Computed values

1. triclinic F6 Ga2 K1 Rb1 (P1, no. 1): DFT-r2SCAN volume 18 Å³ per atom